Compound & Symmetry & Method & Volume [Å³/atom] \\
\hline
ScTa$_{2}$NbC$_{4}$ & P2/m & r²SCAN & 11.4 \\